formula; symmetry; case; theory; remark; result; lab value
InLiS3SeZn2; Pmn2_1, No. 31; -; HSE06; -; computed band gap 3.0 eV; -
InAlSe3; Cc; (100) surface; r2SCAN; may be polar; surface energy 0.4 J/m2; -
Br14Cl18Ge7Sc6; P3, No. 143; -; r2SCAN+rVV10; -; volume 29 Å³/atom; -
MoO12P3Tl; R-3, No. 148; -; r2SCAN; -; volume 14 Å³/atom; -
mercury iridium oxide (Hg2Ir2O7); Fd-3m, No. 227; -; r2SCAN; the magnetic order is undecided; magnetic moment 0.1 μB/atom; -
titanium aluminum tin nitride (Ti4AlSn2N2); P-6m2, No. 187; -; r2SCAN; -; "density 5.94 g/cm³; energy above competing phases 80 meV/atom; cohesive energy 5.29 eV/atom; states at Fermi level 0.49 per eV per atom"; -
Ca3Al3Ge2TaO14; P321; -; derived from the study of a defect (r2SCAN, against HSE06's band edges), and from the study of self-trapping (r2SCAN, with the carrier's self-interaction removed); -; cost of replacing a hole by a proton -1.36 eV; -
Cu2Fe4LaNiO12; Immm, No. 71; -; r2SCAN+U; -; "density 6.00 g/cm³; energy above competing phases 33 meV/atom"; -
intermetallic Th6Pd16In7(331); Fm-3m, No. 225; -; r2SCAN; -; surface energy 1.2 J/m2; -
chromium zirconium nitride (Cr4ZrN5); R-3m, No. 166; -; r2SCAN; -; "largest atomic moment 2.40 μB; magnetisation 0.00 T; size of the spin polarisation at Fermi level 0.00 %; lead of parallel spins over the best other order -155 meV per magnetic atom"; -
BrSbSe; P321, No. 150; -; r2SCAN+D4; -; "density 4.88 g/cm³; energy above competing phases 58 meV/atom"; BrSbSe (Pnma): density 5.57 g/cm³ (298 K, X-ray)
Ag3Ba2NaTe9Y3; Cmcm, No. 63; -; r2SCAN; -; volume 32 Å³/atom; -
scandium tungsten oxide (Sc2WO6); P312, No. 149; -; r2SCAN+U; -; magnetic moment 0.0 μB/atom; -
Na2CaOsN4; I-42m; (112) surface; r2SCAN; -; surface energy 0.7 J/m2; -
SrMo2O4(AsO4)2; P21/c; -; r2SCAN; -; volume 14 Å³/atom; -
zirconium tantalum nitride (Zr3Ta2N4); P6_3/mmc, No. 194; (10-10) surface plane; r2SCAN; -; work function 3.7 eV; -